Calculated properties

Formula	Symmetry	System	Theory	Remark	Magnetic moment [μB per atom]
Mn₃Co₅	Im3̄m, #229	-	PBE	-	2.13
CoPtNi2	P2/m	-	PBE	-	0.87
Eu₃Ag₈Sn₃	Pnnm, #58	-	PBE+U	-	1.53
PdNi	P-6m2	-	LDA (VWN)	-	0.52
CoCu₃	Pmm2, #25	-	RPBE	-	0.37
Li₄Cu₃FeF₁₂	P1̄, #2	-	PBE+U	-	0.35
Sr₂RuNbO₆	I4/m, #87	-0.8% biaxial strain in the (001) plane	PBEsol	-	0.10
IrCo₂Ni	R3̄m, #166	on the lattice of FeCo2Ni	revPBE	-	1.07
Fe3Co2Pt	P-3m1	-	rSCAN	-	2.26
CuCo₃PtNi₃	P4̄m2, #115	-	vdW-DF-cx	-	0.89
LiLaRu2O6	P4/mmm	at 20 GPa	LDA	doubtful	0.00
K₂AgCoF₆	Fm3̄m, #225	+1% biaxial strain in the (001) plane, other dimensions held	PBEsol	doubtful: the cells may differ in a second way, such as a distortion that only some of them made, so their differences needn't come from the stated change	0.34